Task: estimate the RPBE//r2SCAN+rVV10 result for the reaction H* + H* → H2(g) (recombinative desorption) at neighbouring atoms of two dimers in one row (Si-H and Si-H) on H-covered Si(001)-2×1, calculated in a cell of four dimers (lateral cell area of 1.18 nm²) (remark: r2SCAN+rVV10 missed its lab check on barriers).
Answer: E_act 2.13 eV, reverse activation energy from the adsorbed products 0.02 eV and overall barrier height, largest energy difference between any state and a later, higher one, counting desorption 2.13 eV

Task: estimate the ωB97M-V//r2SCAN+rVV10 result for the ligand transfer F* + AlCl(CH3)2 → Cl* + AlF(CH3)2, which hands Cl to a top In atom (originally bonded to 6 F) on InF3(01-12) (1.17 nm² cell) (remark: r2SCAN+rVV10 missed its lab check on barriers; a higher saddle may lie on the way; a lower path may exist; the barrier may be largely the molecule's release from another site; the saddle may be that of another motion).
Answer: intrinsic barrier from the adsorbed state 0.85 eV and transition-state energy vs. reactants at infinite separation -1.25 eV

Task: estimate the HSE06-D3(BJ)//r2SCAN+rVV10 result for the reaction N-H* + SiMe2Cl2 → N-SiMe2Cl* + HCl (SiMe2Cl2 = dichlorodimethylsilane) on a-Si3N4 slab terminated by NH2 (4.3 nm⁻²) and NH (4.3 nm⁻²) (slab cell with a surface area of 1.16 nm²) (remark: r2SCAN+rVV10 missed its lab check on barriers; its edge-sharing tetrahedra may be unusually reactive; one patch of a glass that a learned potential made; the slab has a lower form).
Answer: transition-state energy relative to the adsorbed state 0.66 eV and E_TS − E(separated reactants) -0.12 eV

Q: What does r2SCAN+rVV10 give for the reaction O-H* + Ti(NMe2)4 → O-Ti(NMe2)3* + HNMe2 (first ligand exchange) on hydroxylated anatase TiO2(001), with 4.7 terminal OH per nm² (1.28 nm² cell) (remark: this method missed its lab check on barriers; no saddle was found)?
A: The activation energy from the start of the reaction path is 0.00 eV and the overall barrier height, largest energy difference between any state and a later, higher one, counting desorption is 0.69 eV.